DFT-r2SCAN gives SmNpN2Te [P21/m] a formation energy of -1.67 eV atom⁻¹.
r²SCAN+rVV10 predicts that KTlSnTe2 [C2/m, monoclinic] has a formation energy of -0.53 eV atom⁻¹.
r²SCAN+rVV10 gives LiAgGaBr5 [C2/c, monoclinic] a formation energy of -0.97 eV atom⁻¹.
r²SCAN+U+rVV10 predicts that C2H10F4MoN2O2 [P-1, triclinic] has a formation energy of -1.10 eV atom⁻¹.
r²SCAN+rVV10 gives Tl4Cu3Br10 [I4/mmm, tetragonal] a formation energy of -0.66 eV atom⁻¹.
DFT-r2SCAN predicts that BaHg2F8 [I422, tetragonal] has a formation energy of -2.06 eV atom⁻¹.
r²SCAN+rVV10 gives Y5PtTe4 [I4/mmm] a formation energy of -1.49 eV atom⁻¹.
DFT-r2SCAN predicts that Pd3AuSn [C2/c] has a formation energy of -0.36 eV atom⁻¹.
r²SCAN+U gives Rb2Cu3F8 [C2/m, monoclinic] a formation energy of -2.22 eV atom⁻¹.
r²SCAN+rVV10 gives C4H5AgN2 [P21/c, monoclinic] a formation energy of -0.01 eV atom⁻¹.
DFT-r2SCAN predicts that Mg4Ni2Sn5 [P2/m, monoclinic] has a formation energy of -0.08 eV atom⁻¹.
DFT-r2SCAN gives Sr2Ac3PaN6 [C2/m, monoclinic] a formation energy of -1.36 eV atom⁻¹.
DFT-r2SCAN gives CdP4O11 [P-1, triclinic] a formation energy of -2.16 eV atom⁻¹.
r²SCAN+rVV10 predicts that RbPa2SbS8 [Cm, monoclinic] has a formation energy of -1.33 eV atom⁻¹.
DFT-r2SCAN predicts that TiNi7 [Fm-3m, cubic] has a formation energy of -0.15 eV atom⁻¹.
DFT-r2SCAN predicts that Gd2MgTl [Fm-3m] has a formation energy of -0.32 eV atom⁻¹.